Simulation summary

Task: estimate the rev-vdW-DF2 result for SiClCH3 adsorbed on Si-terminated NiSi2(111) (remark: this method missed its lab check).
Answer: formation energy relative to CH<sub>4</sub>(g), SiH<sub>4</sub>(g), HCl(g) and H<sub>2</sub>(g) -0.94 eV